Simulation summary

With r2SCAN+rVV10, we obtain for the band of the bend of OH bonded to Si (mixed with the Si-O stretch of OH bonded to Si; the 2nd highest in wavenumber of 3 such; 2 modes per cell) on amorphous SiO2 with 4.1 OH/nm² (1.5 nm² supercell) (remark: such values missed their lab check in r2SCAN+rVV10; one small patch, and a learned potential made the glass) a harmonic frequency ω of the band's lowest-frequency mode of 985 cm-1, a highest harmonic normal-mode frequency within the band of 997 cm-1, a harmonic frequency ω seen with the IR field perpendicular to the surface plane of 995 cm-1 and an infrared absorption wavenumber (harmonic approx., in-plane field) of 987 cm-1.

With r2SCAN+rVV10, we obtain for the band of the O-H stretch of hydrogen-bonded OH bonded to two Al and Hf (2 modes per cell) at the reacting site after the step O-H* + HfBr4 → O-HfBr3* + HBr on hydroxylated (0001) surface of α-Al2O3 at a bridging OH coverage of 15.3 nm⁻² (1.4 nm² supercell) (remark: such values missed their lab check in r2SCAN+rVV10; the product may have lower forms) a harmonic frequency ω of the band's lowest-frequency mode of 3354 cm-1, a highest harmonic normal-mode frequency within the band of 3389 cm-1, a harmonic frequency ω seen with the IR field perpendicular to the surface plane of 3374 cm-1 and an infrared absorption wavenumber (harmonic approx., in-plane field) of 3369 cm-1.

Calculations on the band of the bend of CH bonded to two C and Ru (mixed with the C-C stretch of CH bonded to two C and Ru; the highest in wavenumber of 6 such; 2 modes per cell) at the reacting site after the step Si-H* + RuCp2 → Si-Ru(C5H5)* + CpH on H-terminated Si(100)-(2×1) (one H per dimer atom) (1.2 nm² supercell) with r2SCAN+rVV10 (remark: the product may have lower forms) yield a harmonic frequency ω of the band's lowest-frequency mode of 1429 cm-1 and a highest harmonic normal-mode frequency within the band of 1436 cm-1.

With r2SCAN+rVV10, we obtain for the band of the bend of CH bonded to two C and Ru (mixed with the C-C stretch of CH bonded to two C and Ru; the 4th highest in wavenumber of 6 such; 6 modes per cell) at the reacting site after the step Ru(EtCp)2 → C14H17Ru* + H* (Ru(EtCp)2 dissociates at a C-H bond of an ethyl's CH3) on Ir(111) with fcc-site O at one-quarter-monolayer coverage in a (2×2) arrangement (1.0 nm² supercell) (remark: such values missed their lab check in r2SCAN+rVV10; the product may have lower forms) a harmonic frequency ω of the band's lowest-frequency mode of 1031 cm-1 and a highest harmonic normal-mode frequency within the band of 1068 cm-1.

With r2SCAN+rVV10, we obtain for the band of the antisymmetric deformation of CH3 bonded to N (12 modes per cell) at the reacting site after the step N-H* + Hf(NMe2)4 → N-Hf(NMe2)3* + HNMe2 on β-Si3N4(10-10) with NH2 and NH coverages of 4.5 and 4.5 nm⁻² (1.3 nm² supercell) (remark: such values missed their lab check in r2SCAN+rVV10; the product may have lower forms) a harmonic frequency ω of the band's lowest-frequency mode of 1453 cm-1 and a highest harmonic normal-mode frequency within the band of 1505 cm-1.